## Cu5AuZn4 (space group P4/mmm)
DFT (r2SCAN) results
Re ε_r at 633 nm wavelength: -17
ε_2 at 633 nm: 3.6

## RhYSi (space group #129)
DFT (r2SCAN) results
Re ε_r at 633 nm wavelength: 1.2
ε_2 at 633 nm: 16